Computed values

According to HSE06+D3, ScTe₇S₁₆ (#166) has a calculated band-gap energy of 0.00 eV.

At the r2SCAN meta-GGA level, the (001) surface of TiCoNi2 (Amm2) shows an E_surf of 2.56 J m-2.